BaV2O6 [C222], Ba vacancy (Vac_Ba) diffusion, ion charge: 2, path: the easiest | HSE06 on a learned potential's paths | diffusion barrier: 1.67 eV